Simulation summary

1. triclinic Ba6 O25 Sr4 V6 (space group P1, #1): r2SCAN net spin moment 0.00 Bohr magnetons per atom
2. cubic In1 Ni1 Sn1 (space group F-43m, #216): r2SCAN average volume per atom 19.6 A^3/atom
3. rhombohedral Al1 Cu1 Ga1 (space group R-3m, #166): r2SCAN signed distance to the hull of all other phases (positive above) 13 meV atom⁻¹, density of states at the Fermi energy 0.26 per eV per atom
4. orthorhombic Cu2 Pb1 S4 Si1 (space group Ama2, #40): HSE06 formation energy per atom -0.58 eV per atom
5. monoclinic H2 Li1 P3 (space group Cc, #9), start: r²SCAN: G0W0 from r2SCAN lowest direct QP gap from one-shot GW starting from r2SCAN 3.62 eV, offset of the smallest direct gap above the band gap in G0W0 starting from r2SCAN 0.20 eV
6. monoclinic Ag1 In1 O6 Si2 (space group C2/c, #15): r2SCAN shear modulus 50 GPa, Young modulus 131 GPa
7. monoclinic ordered Cs1.5K1.5Ba2TaO6 (space group Cm, #8): HSE06 theoretical smallest direct gap 4.16 eV
8. monoclinic F1 O4 Sc3 (space group Cc, #9), H interstitial (H_{i}): r2SCAN, against HSE06's band edges donor energy level below the bottom of the conduction band 1.67 eV, trap depth of the deepest defect level, relative to the nearest band edge 1.67 eV, defect acceptor level above the valence band edge 4.04 eV, defect formation energy of the +1 hydrogen interstitial at the valence band edge with respect to gaseous H2 -2.14 eV
9. tetragonal B2 C1 S1 (space group I-42d, #122): HSE06 theoretical smallest direct gap 2.22 eV
10. orthorhombic Cu2 S3 Si1 (space group Cmc21, #36): r2SCAN average volume per atom 17.5 A^3/atom
11. hexagonal In3 La3 Pt2 Ru1 (space group P-62m, #189): r2SCAN net spin moment 0.00 Bohr magnetons per atom
12. monoclinic Lu1 Mo1 N3 (space group C2/c, #15): r2SCAN average volume per atom 14.8 A^3/atom